According to hybrid DFT (HSE06), Sn on B's site beside an adatom of H in free-standing monolayer h-BN (remark: such sites, shapes and spins missed their lab check) has a Q_B(Sn) at q = -1 of 0.57 e, a d_NN(H–N), q = -1 of 1.01 Å and a Q_B(H) at q = -1 of 0.45 e.

According to r²SCAN+rVV10, a top Sn atom (originally bonded to 5 O and 1 F) carrying 4 acac (the surface has 4 F fewer) on fluorinated (110)-oriented rutile SnO2 with a surface fluorine concentration of 9.3 atoms nm⁻² (lateral cell area of 1.29 nm²) (remark: a state may be metastable; crowded by its periodic images; sensitive to the slab's thickness) has a net Bader charge on the Sn atom of 2.66 e, a total ligand charge by Bader partitioning of -2.46 e, an outward displacement of the Sn atom of 5.92 Å and a CN of Sn to the surface (remaining bonds, excluding ligands) of 0.0.

At the r²SCAN+rVV10 level, a top Sn atom (originally bonded to 6 F) carrying 1 I (the surface has 1 F fewer) on SnF4 (001) surface (lateral cell area of 1.65 nm²) shows a net Bader charge on the Sn atom of 2.47 e, an outward displacement of the Sn atom of 0.13 Å, a length of the shortest bond between Sn and a surface atom of 2.06 Å and a CN of Sn to the surface (remaining bonds, excluding ligands) of 4.

According to DFT (r2SCAN), a Sn_Ga center in ZnInGaO4 (space group R3m, No. 160) has a Bader charge of the Sn atom in charge state +1 of 2.52 e.

At the DFT (r2SCAN) level, a Sn_Si center in 3C-SiC (space group F-43m, No. 216) shows a Bader charge of the Sn atom in charge state 0 of 1.60 e.

At the DFT (r2SCAN) level, Sn on La's site in hexagonal La2O3 (space group P-3m1) shows a Bader charge of the Sn atom in charge state +1 of 2.45 e and a Bader charge of the Sn atom in charge state -1 of 1.36 e.

At the DFT (r2SCAN) level, a Sn_Ti center in tetragonal perovskite PbTiO3 (remark: this charge state isn't settled) shows a Bader charge of the Sn atom in charge state +2 of 2.57 e.